Calculated properties

According to PET-OMAD-S+D3(BJ) (machine-learned potential), InGa3Al2P6 [Pmm2] (remark: without LO-TO splitting) has a highest zone-center phonon of 452 cm-1. According to DFT-HSE06, ordered In₀.₇₅Ga₀.₂₅As₀.₇₅Sb₀.₂₅ [#6] ([001] axis strained uniaxially by +1.5%) has a volume of 28.9 Å³/atom.